First-principles data

According to r²SCAN with HSE06 band edges, an As-on-Al antisite in InAl3As4 (space group P-43m, no. 215) (growth conditions most conducive to defect formation) has a formation energy with Fermi level in mid gap of 1.47 eV.
At the r²SCAN with HSE06 band edges level, an O self-interstitial in MgCdO2 (space group R-3m, no. 166) (growth conditions most conducive to defect formation) (remark: further charges may be stable) shows a formation energy with Fermi level in mid gap of 2.95 eV.
At the r²SCAN+rVV10 with HSE06 band edges level, Mg on Sc's site in BiScS3 (space group P21/m) (in the growth that favours it most) shows a formation energy with Fermi level in mid gap of 0.19 eV.
According to r²SCAN with HSE06 band edges, B on the C site in 2H-silicon carbide (space group P6_3mc, no. 186) (growth conditions most conducive to defect formation) has a formation energy with Fermi level in mid gap of 1.32 eV.
According to r²SCAN+rVV10 with HSE06 band edges, N on the S site in CdInPS (space group R3m, no. 160) (growth conditions most conducive to defect formation) has a formation energy with Fermi level in mid gap of 2.32 eV.
At the r²SCAN+rVV10 with HSE06 band edges level, a Se self-interstitial in Cd3ZnSe4 (space group P-43m, no. 215) (growth conditions most conducive to defect formation) shows a formation energy with Fermi level in mid gap of 1.54 eV.
According to r²SCAN with HSE06 band edges, a Si self-interstitial in wollastonite (calcium metasilicate) (space group P-1, no. 2) (growth conditions most conducive to defect formation) has a formation energy with Fermi level in mid gap of 2.63 eV.
According to r²SCAN with HSE06 band edges, Sn vacancy in Mg2SnSiP4 (space group I-4) (in the growth that favours it most) (remark: further charges may be stable) has a formation energy with Fermi level in mid gap of 2.98 eV.